Calculated properties

We ran r2SCAN+rVV10 on orthorhombic Ag3Sm2RbSe5 [Cmcm] and found that its specific isochoric heat capacity c_v at T = 298 K is 0.242 kJ/(kg K).

When tetragonal ordered Cd0.25Zn0.75Se [P-4m2] is calculated with r2SCAN+rVV10, the specific isochoric heat capacity c_v at T = 298 K is 0.304 kJ/(kg K).

We ran r2SCAN+rVV10 on monoclinic MgCa5Se6 [C2/m] and found that its specific isochoric heat capacity c_v at T = 298 K is 0.407 kJ/(kg K).

We ran r2SCAN on tetragonal GaOF [P4_12_12] and found that its specific isochoric heat capacity c_v at T = 298 K is 0.547 kJ/(kg K).

When monoclinic ordered CuBSe0.5S1.5 [C2] is calculated with r2SCAN, the specific isochoric heat capacity c_v at T = 298 K is 0.493 kJ/(kg K).

When tetragonal LaTeCl [P4/nmm] is calculated with r2SCAN+rVV10, the specific isochoric heat capacity c_v at T = 298 K is 0.239 kJ/(kg K).

We ran r2SCAN+U on tetragonal VMg6CaO8 [P4/mmm] and found that its specific isochoric heat capacity c_v at T = 298 K is 0.838 kJ/(kg K).

We ran r2SCAN on tetragonal SnZrO4 [I-4m2] and found that its specific isochoric heat capacity c_v at T = 298 K is 0.412 kJ/(kg K).

When monoclinic Ta2ThO7 [C2/m] is calculated with r2SCAN, the specific isochoric heat capacity c_v at T = 298 K is 0.267 kJ/(kg K).

We ran r2SCAN on Mg2ScCr3S8 [R-3m] and found that its specific isochoric heat capacity c_v at T = 298 K is 0.606 kJ/(kg K).

When LiNbO3-type SnMgO3 is calculated with r2SCAN, the specific isochoric heat capacity c_v at T = 298 K is 0.485 kJ/(kg K).

We ran r2SCAN+rVV10 on rhombohedral HgK4As2 [R-3m] and found that its specific isochoric heat capacity c_v at T = 298 K is 0.336 kJ/(kg K).

We ran r2SCAN+U on CoP2O6 [C2/c] and found that its specific isochoric heat capacity c_v at T = 298 K is 0.656 kJ/(kg K).

We ran r2SCAN+rVV10 on monoclinic Sr5N2Se2 [C2/m] and found that its specific isochoric heat capacity c_v at T = 298 K is 0.337 kJ/(kg K).

We ran r2SCAN on brookite TiO2 and found that its specific isochoric heat capacity c_v at T = 298 K is 0.691 kJ/(kg K).

We ran r2SCAN on VSbO5 [C2/c] and found that its specific isochoric heat capacity c_v at T = 298 K is 0.492 kJ/(kg K).

When monoclinic ScSbO4 [P2_1/c] is calculated with r2SCAN, the specific isochoric heat capacity c_v at T = 298 K is 0.475 kJ/(kg K).

When RbBa2(N3)5 [P2/c] is calculated with r2SCAN, the specific isochoric heat capacity c_v at T = 298 K is 0.547 kJ/(kg K).

When orthorhombic H3O5LiS [Pna2_1] is calculated with r2SCAN, the specific isochoric heat capacity c_v at T = 298 K is 1.04 kJ/(kg K).

We ran r2SCAN on tetragonal Ga2ZnSe4 [P-42m] and found that its specific isochoric heat capacity c_v at T = 298 K is 0.317 kJ/(kg K).

When orthorhombic ordered Mg0.5Zn0.5S [Pmc2_1] is calculated with r2SCAN, the specific isochoric heat capacity c_v at T = 298 K is 0.576 kJ/(kg K).

When tetragonal ordered Mg0.5Zn0.5SiP2 [I-4] is calculated with r2SCAN, the specific isochoric heat capacity c_v at T = 298 K is 0.615 kJ/(kg K).

When monoclinic VAs2O7 [P2_1] is calculated with r2SCAN+U, the specific isochoric heat capacity c_v at T = 298 K is 0.561 kJ/(kg K).

We ran r2SCAN+U on cubic Ni2Y2O7 [Fd-3m] and found that its specific isochoric heat capacity c_v at T = 298 K is 0.495 kJ/(kg K).

We ran r2SCAN+rVV10 on monoclinic ThCu2Ba2Se5 [C2/m] and found that its specific isochoric heat capacity c_v at T = 298 K is 0.235 kJ/(kg K).

When trigonal V2PdNiO8 [P-3m1] is calculated with r2SCAN+U, the specific isochoric heat capacity c_v at T = 298 K is 0.553 kJ/(kg K).

When monoclinic C5H12ClNO2 [P2_1] is calculated with r2SCAN+rVV10, the specific isochoric heat capacity c_v at T = 298 K is 1.21 kJ/(kg K).

When SrSe2F10 [C2/c] is calculated with r2SCAN+rVV10, the specific isochoric heat capacity c_v at T = 298 K is 0.620 kJ/(kg K).

When Cd2SeS [P-4m2] is calculated with r2SCAN+rVV10, the specific isochoric heat capacity c_v at T = 298 K is 0.281 kJ/(kg K).

We ran r2SCAN on tetragonal K3SeO4F [I4/mcm] and found that its specific isochoric heat capacity c_v at T = 298 K is 0.664 kJ/(kg K).

We ran r2SCAN+U on orthorhombic V2CaO5 [Pmmn] and found that its specific isochoric heat capacity c_v at T = 298 K is 0.660 kJ/(kg K).

We ran r2SCAN+U on monoclinic Mn3Mg2O8 [C2/m] and found that its specific isochoric heat capacity c_v at T = 298 K is 0.667 kJ/(kg K).